Simulation summary

r2SCAN meta-GGA run on BaSr2Ga2 (P4/mbm) finished: mean atoms-in-molecules (AIM) basin volume for Ba = 43.0 Å³, mean atoms-in-molecules (AIM) basin volume for Sr = 24.8 Å³, mean atoms-in-molecules (AIM) basin volume for Ga = 43.7 Å³
r2SCAN meta-GGA run on Rb7N12Se (R-3) finished: mean atoms-in-molecules (AIM) basin volume for Rb = 26.8 Å³, mean atoms-in-molecules (AIM) basin volume for N = 17.0 Å³, mean atoms-in-molecules (AIM) basin volume for Se = 44.2 Å³
r2SCAN+rVV10 run on C₁₃H₃BBr₆F₂N₂S (P-1) finished: mean atoms-in-molecules (AIM) basin volume for C = 9.7 Å³, mean atoms-in-molecules (AIM) basin volume for H = 6.2 Å³, mean atoms-in-molecules (AIM) basin volume for B = 1.2 Å³, mean atoms-in-molecules (AIM) basin volume for N = 11.9 Å³, mean atoms-in-molecules (AIM) basin volume for S = 24.8 Å³, mean atoms-in-molecules (AIM) basin volume for Br = 35.7 Å³
r2SCAN+U+rVV10 run on CuCoBrCl₃ (P1) finished: mean atoms-in-molecules (AIM) basin volume for Cu = 13.1 Å³, mean atoms-in-molecules (AIM) basin volume for Co = 12.3 Å³, mean atoms-in-molecules (AIM) basin volume for Br = 34.5 Å³, mean atoms-in-molecules (AIM) basin volume for Cl = 29.6 Å³
r2SCAN+rVV10 run on radium yttrium gold selenide RaYAuSe₃ (Cmcm) finished: mean atoms-in-molecules (AIM) basin volume for Ra = 30.0 Å³, mean atoms-in-molecules (AIM) basin volume for Y = 15.1 Å³, mean atoms-in-molecules (AIM) basin volume for Au = 23.7 Å³, mean atoms-in-molecules (AIM) basin volume for Se = 31.7 Å³
r2SCAN meta-GGA run on Mg3Ni4Ge4 (Immm) finished: mean atoms-in-molecules (AIM) basin volume for Mg = 5.8 Å³, mean atoms-in-molecules (AIM) basin volume for Ni = 14.8 Å³, mean atoms-in-molecules (AIM) basin volume for Ge = 21.5 Å³
r2SCAN+rVV10 run on barium neptunium selenide Ba₄NpSe₆ (R-3c) finished: mean atoms-in-molecules (AIM) basin volume for Ba = 28.4 Å³, mean atoms-in-molecules (AIM) basin volume for Np = 19.8 Å³, mean atoms-in-molecules (AIM) basin volume for Se = 38.0 Å³
r2SCAN meta-GGA run on Sc₄Ir₃Al₁₆ intermetallic (P4/mmm) finished: mean atoms-in-molecules (AIM) basin volume for Sc = 12.0 Å³, mean atoms-in-molecules (AIM) basin volume for Ir = 39.9 Å³, mean atoms-in-molecules (AIM) basin volume for Al = 14.2 Å³
r2SCAN meta-GGA run on yttrium iridium silicide Y₄IrSi₃ (Pmm2) finished: mean atoms-in-molecules (AIM) basin volume for Y = 16.6 Å³, mean atoms-in-molecules (AIM) basin volume for Ir = 31.6 Å³, mean atoms-in-molecules (AIM) basin volume for Si = 25.8 Å³
r2SCAN meta-GGA run on NiZn₅ intermetallic (P-62m) finished: mean atoms-in-molecules (AIM) basin volume for Ni = 13.4 Å³, mean atoms-in-molecules (AIM) basin volume for Zn = 13.0 Å³
r2SCAN meta-GGA run on Ag₃TeF₇ (Cmc2₁) finished: mean atoms-in-molecules (AIM) basin volume for Ag = 21.2 Å³, mean atoms-in-molecules (AIM) basin volume for Te = 13.4 Å³, mean atoms-in-molecules (AIM) basin volume for F = 14.4 Å³
r2SCAN+rVV10 run on C₃₀H₂₂Cl₂N₂O₄Pt (P-1) finished: mean atoms-in-molecules (AIM) basin volume for N = 11.0 Å³, mean atoms-in-molecules (AIM) basin volume for H = 5.8 Å³, mean atoms-in-molecules (AIM) basin volume for Pt = 21.5 Å³, mean atoms-in-molecules (AIM) basin volume for C = 10.6 Å³, mean atoms-in-molecules (AIM) basin volume for O = 15.7 Å³, mean atoms-in-molecules (AIM) basin volume for Cl = 31.0 Å³
r2SCAN meta-GGA run on lanthanum palladium phosphide La₂Pd₅P₂ (P4/mmm) finished: mean atoms-in-molecules (AIM) basin volume for La = 19.2 Å³, mean atoms-in-molecules (AIM) basin volume for Pd = 18.3 Å³, mean atoms-in-molecules (AIM) basin volume for P = 16.7 Å³
r2SCAN meta-GGA run on Co₂Pd₉Pt intermetallic (P4/mmm) finished: mean atoms-in-molecules (AIM) basin volume for Co = 11.0 Å³, mean atoms-in-molecules (AIM) basin volume for Pd = 15.0 Å³, mean atoms-in-molecules (AIM) basin volume for Pt = 17.0 Å³
r2SCAN meta-GGA run on Ni₄IrPt₄ intermetallic (I4/mmm) finished: mean atoms-in-molecules (AIM) basin volume for Ni = 10.0 Å³, mean atoms-in-molecules (AIM) basin volume for Ir = 15.4 Å³, mean atoms-in-molecules (AIM) basin volume for Pt = 16.1 Å³
r2SCAN meta-GGA run on LaRhIn₄ intermetallic (Pmma) finished: mean atoms-in-molecules (AIM) basin volume for La = 24.6 Å³, mean atoms-in-molecules (AIM) basin volume for Rh = 21.5 Å³, mean atoms-in-molecules (AIM) basin volume for In = 23.7 Å³
r2SCAN+rVV10 run on potassium silver chloride KAg₅Cl₈ (P-1) finished: mean atoms-in-molecules (AIM) basin volume for K = 23.2 Å³, mean atoms-in-molecules (AIM) basin volume for Ag = 18.0 Å³, mean atoms-in-molecules (AIM) basin volume for Cl = 26.7 Å³
r2SCAN+rVV10 run on Cs2TeS2 (Cmc21) finished: mean atoms-in-molecules (AIM) basin volume for Cs = 37.6 Å³, mean atoms-in-molecules (AIM) basin volume for Te = 35.6 Å³, mean atoms-in-molecules (AIM) basin volume for S = 33.5 Å³
r2SCAN+U+rVV10 run on Rb4LiMn3Br12 (Im-3m) finished: mean atoms-in-molecules (AIM) basin volume for Rb = 29.0 Å³, mean atoms-in-molecules (AIM) basin volume for Li = 3.9 Å³, mean atoms-in-molecules (AIM) basin volume for Mn = 11.4 Å³, mean atoms-in-molecules (AIM) basin volume for Br = 36.4 Å³
r2SCAN meta-GGA run on Hf₂IrZn intermetallic (P4/mmm) finished: mean atoms-in-molecules (AIM) basin volume for Hf = 14.1 Å³, mean atoms-in-molecules (AIM) basin volume for Ir = 23.6 Å³, mean atoms-in-molecules (AIM) basin volume for Zn = 18.4 Å³
r2SCAN meta-GGA run on alpha-CdP₂ finished: mean atoms-in-molecules (AIM) basin volume for Cd = 22.9 Å³, mean atoms-in-molecules (AIM) basin volume for P = 23.6 Å³
r2SCAN meta-GGA run on Zr2Ni9Ge (P4/mmm) finished: mean atoms-in-molecules (AIM) basin volume for Zr = 11.9 Å³, mean atoms-in-molecules (AIM) basin volume for Ni = 12.2 Å³, mean atoms-in-molecules (AIM) basin volume for Ge = 12.7 Å³
r2SCAN meta-GGA run on Ag₅Zn₂In₂ intermetallic (P-1) finished: mean atoms-in-molecules (AIM) basin volume for Ag = 18.6 Å³, mean atoms-in-molecules (AIM) basin volume for Zn = 14.7 Å³, mean atoms-in-molecules (AIM) basin volume for In = 19.4 Å³
r2SCAN+rVV10 run on AgBiP₂Se₆ (R-3) finished: mean atoms-in-molecules (AIM) basin volume for Ag = 20.3 Å³, mean atoms-in-molecules (AIM) basin volume for Bi = 24.1 Å³, mean atoms-in-molecules (AIM) basin volume for P = 15.1 Å³, mean atoms-in-molecules (AIM) basin volume for Se = 30.4 Å³